{"formula": "Al2La", "sg": "Fd-3m", "case": "complex of C at an interstitial site and a vacant La site (C(i)–Va(La))", "xc": "PBEsol + defect scattering theory", "remark": "not checked against measurements; a host atom left its site as it relaxed", "dilute-limit defect resistivity per at.% [μΩ cm per at.%]": 65.8}